According to r2SCAN, Au6Cu (R-3m) has a density of states within about 0.2 eV of the Fermi level of 0.283 states/eV per atom.